Computed values

BiPb3Pt3Cs (R-3m) | r2SCAN | volume 32.2 Å³/atom
TaBa2TlO6 (Fm-3m) | HSE06 | volume 14.9 Å³/atom
NaSn(SO4)F (P-1) | r2SCAN+rVV10 | volume 14.0 Å³/atom
type-I clathrate Ge19Sb4I4 | r2SCAN+rVV10 | volume 24.1 Å³/atom